- ReMn5Pt2 (No. 123), neutral Pt vacancy (next to 12 Mn), 32-atom host supercell: DFT (PBE) density of states within about 0.4 eV of the Fermi level 0.917 states/eV per atom, spin polarisation near the Fermi level -16.65 %, net spin moment of the cell 15.67 μB, largest spin moment on one atom 3.181 μB